Compound  Space group  System  Theory  Remark  Result
4H-SiC  -  rhenium on the silicon site, on the quasi-cubic site of Si, net spin 1 μB at charge +2 and 2 μB at charge +1  DD-r2SCAN + one-dimensional multiphonon theory with HSE06 coupling  such values missed their lab check badly, and real capture can be far faster  direct multiphonon capture cross-section at 300 K (hole capture at charge +1) 8.2e-19 cm²
elementary step IrO(CH2CHCH2)* + * → IrO* + CH2CHCH2* on Ir(111)  -  -  RPBE//rev-vdW-DF2  -  activation barrier from the adsorbed reactant 0.45 eV
zinc-blende Ge0.5Si0.5  F-43m  tungsten on the germanium site  r2SCAN with HSE06 band edges  such peaks were too low in GaN  emission peak if radiative (hole capture at charge -1) 0.71 eV
wurtzite AlN(0001) film sandwiched between two Al(001) electrodes under short-circuit boundary conditions  -  8 cation planes thick, fcc Al strained to fit the film, abrupt single-domain model  TASK on r2SCAN+rVV10 geometries  not checked against measurements; an electrode reconstructed  out-of-plane electric field in the film (negative if it opposes the polarization) 0.6 MV/cm
Ru(0001) with one Ru atom 4.2 Å below the surface replaced by Ge  -  -  r2SCAN+rVV10 on rescaled rev-vdW-DF2 geometries  the same calculation in rev-vdW-DF2 missed its lab check on pure metals  substitution energy (Ge taken from solid Ge, Ru returned to solid Ru) 0.23 eV
aqueous reaction with reactants Br2 and GaCl2(SbH2)(H2O) and products SbH2Br and GaBrCl2(H2O)  -  undissociated molecules at 1 mol/L in pure water, no explicit solvent  DLPNO-CCSD(T)/CBS//B3LYP-D4 plus ωB97M-V/SMD solvation  checked against only a few measurements  Gibbs energy of reaction at 25 °C -237.8 kJ/mol
low-cristobalite SiO2 (101) facet terminated by single silanols at 4.9/nm²  -  C atom (bonded to 3 H and 2 Al) of intact adsorbed Al2Me6, coverage 0.61 per nm²  HSE06 ΔSCF on r2SCAN+rVV10 geometries  not checked against measurements; partly dissociated, with a bond stretched by over 18%  core-level C 1s binding-energy shift (relative to C bonded to 3 H and 2 Al in gaseous Al2Me6) -0.80 eV
gas-phase reaction TePhCl → TeCl + Ph  -  -  PBE0-D3(BJ)  -  Te-C distance to the leaving ligand in the reactant 2.098 Å; total Wiberg-Mayer bond order to the leaving ligand 0.97; relaxed force constant of the bond that breaks 249 N/m; Bader charge on the leaving ligand in the reactant -0.21 e; electronic dissociation energy to unrelaxed fragments 300 kJ/mol